AlLiSi2Sr2 [Ibam] by DFT-r2SCAN -> 450 nm reflectance 51 %, 550 nm reflectance 45 %, 633 nm reflectance 44 %, 650 nm reflectance 44 %
Fr2NbAt6 [I4/mmm] by r2SCAN+rVV10 -> Nb 4d electron count per atom (filled states) 3.9, Nb 4d-band center vs. VBM (occupied states) -2.72 eV, At 6p electron count per atom (filled states) 5.3, At 6p-band center vs. VBM (occupied states) -2.20 eV
V6IrGe [Pm-3] by DFT-r2SCAN -> lightness (L*) 84, redness (a*) -1, CIELAB b* 2, chroma (C*ab) 2
Rb2MgBrCl3 [Immm] by r2SCAN+rVV10 shifted to the HSE06 gap -> RI (long-wavelength limit) 1.64, electronic contribution to the dielectric constant 2.68, index of refraction n for 589 nm light 1.66, Δn (long-wavelength limit) 0.013, birefringence at 589 nm 0.014, Abbe's number 47
NaMo2O2(PO4)(P2O7) [P-1] by r2SCAN+U -> electron effective mass me* at 2° from a 11 mₑ
O6Sb2U [C2/m] by r2SCAN+rVV10 -> Pugh ratio (K/G) 1.25, longitudinal elastic wave velocity (vl) 3.73 km/s, transverse acoustic velocity 2.32 km/s, Debye velocity 2.56 km/s, ΘD 311 K, κL,min 0.78 W/(m K)
germanium monosulfide [Amm2] by r2SCAN+rVV10 -> bulk resistivity times mean free path along the axis where the product is largest 167 ×10⁻¹⁶ Ω m²
CoCuY3 [C2/m] by DFT-r2SCAN (remark: metallic, and in good metals electrons carry most of the heat) -> Pugh ratio (K/G) 2.92, longitudinal elastic wave velocity (vl) 3.62 km/s, transverse acoustic velocity 1.76 km/s, Debye velocity 1.97 km/s, ΘD 204 K, κL,min 0.48 W/(m K)
CdNa2S4Zr [P2/m] by DFT-HSE06 -> calculated lowest direct bandgap 1.74 eV, calculated SOC-corrected band gap 1.65 eV
Na2O11Si4Zr [C2/c] by DFT-r2SCAN -> volumetric mass density 2.99 g/cm³ [experiment: density 2.97 g/cm³ (vlasovite, natural mineral, specific gravity)]
Rb2PaO4 [I4/mmm] by DFT-r2SCAN -> density of electronic states at εF 0.23 per eV per atom
Cs4YbSn3Se9 [R3] by r2SCAN+rVV10 -> avg. Bader vol. (Cs) 38.0 Å³, avg. Bader vol. (Yb) 17.1 Å³, avg. Bader vol. (Sn) 21.3 Å³, avg. Bader vol. (Se) 37.4 Å³
AuMnPtZn [I-4m2] by DFT-r2SCAN -> modulus of the Mn atomic spin moment with SO coupling 4.09 μB
CrTi(PO4)3 [P1] by r2SCAN+U -> ΔEf -2.42 eV per atom
C2H6ONCl [P2_1/m] by r2SCAN+rVV10 shifted to the HSE06 gap -> refractive index nb at 589 nm 1.53, n(589 nm) at 15° from the a axis 1.62, refractive index at 589 nm at 29° to the c axis 1.75
NbReSi [P-62m] by DFT-r2SCAN -> 4d-projected local density of states at the Fermi level per eV per niobium atom 1.13, 5d-projected local density of states at the Fermi level per eV per rhenium atom 0.79, 3p-projected local density of states at the Fermi level per eV per silicon atom 0.072
MnO6Y2Zn [P2_1/c] by DFT-HSE06 -> calculated lowest direct bandgap 3.75 eV
CrMn3O24P6Te2 [P1] by r2SCAN+U -> elastic constant C44 32.9 GPa, elastic constant C55 42.1 GPa, elastic constant C66 26.9 GPa, elastic constant C14 -0.9 GPa, elastic constant C15 8.7 GPa, elastic constant C16 0.9 GPa
EuF6NaRb2 [I4/m] by DFT-r2SCAN -> ΔEf -3.37 eV per atom
C7H17Cl3NOTa [P-1] by DFT-HSE06 -> calculated lowest direct bandgap 4.28 eV, calculated SOC-corrected band gap 4.19 eV, calculated smallest same-k valence-to-conduction gap with SOC 4.24 eV
Sn6V6Zr [P6/mmm] by DFT-r2SCAN -> nearest-neighbour V–V distance 2.73 Å, nearest-neighbour bond length d(V–Sn) 2.76 Å, nearest-neighbour bond length d(Zr–Sn) 3.02 Å
Ba2Pt6SnZn [C2/m] by DFT-r2SCAN -> interband contribution to ε2 at 3 eV 13, interband contribution to ε2 at 5 eV 4.8
AgSeSnTe [R-3m] by r2SCAN+rVV10 -> unscreened Drude ħω_p 3.41 eV, minimum principal-axis bare plasma energy ħω_p,min 2.66 eV, position of the lowest plasmon resonance 14.41 eV, solar energy absorption of an opaque layer 60 %, visible transmittance T_vis at a film thickness of 10 nm 32 %, hyperbolic bandwidth 0.00 eV
C14H10N2O2 [P-1] by r2SCAN+rVV10 -> distance to the convex hull 241 meV/atom, cohesive energy (E_coh) 5.33 eV per atom, volumetric mass density 1.52 g/cm³
C3H9Al3NO14P3 [Cc] by r2SCAN+rVV10 shifted to the HSE06 gap -> RI (long-wavelength limit) 1.54, electronic contribution to the dielectric constant 2.38, index of refraction n for 589 nm light 1.55, Δn (long-wavelength limit) 0.040, birefringence at 589 nm 0.044, Abbe's number 71
NSc3Zn [R-3c] by DFT-r2SCAN -> V/N 16.7 Å³/atom
AgHf8Pd3 [P4/mmm] by DFT-r2SCAN -> ΔEf -0.41 eV per atom
As2Ge2O7 [P-1] by DFT-r2SCAN -> density-of-states mass of conduction electrons 2.4 mₑ, effective density of states in the conduction band at 300 K 9.3e+19 cm⁻³, energy separation to the next conduction band 0.08 eV, mh* 37 mₑ, valence band DOS mass 15 mₑ, effective valence band density of states (300 K) 1.5e+21 cm⁻³
Ba2Ni2ClF7 [P21/m] by DFT-HSE06 -> calculated lowest direct bandgap 5.84 eV
V3Ni4Ga2 [P-3m1] by DFT-r2SCAN -> V 3d electron count per atom (filled states) 3.9, occupied V 3d band centre relative to EF -2.30 eV, Ni 3d electron count per atom (filled states) 8.8, occupied Ni 3d band centre relative to EF -2.49 eV, Ga 4s electron count per atom (filled states) 1.2, occupied Ga 4s band centre relative to EF -7.97 eV
TlPbDyCl6 [P-31c] by r2SCAN+rVV10 (remark: 4f levels left out) -> distance to the convex hull 57 meV/atom, volumetric mass density 4.49 g/cm³, ΔEf with SOC -1.883 eV per atom
Ca5CrN5 [Pbcm] by DFT-r2SCAN -> nearest-neighbour bond length d(Cr–N) 1.77 Å, nearest-neighbour bond length d(Ca–N) 2.37 Å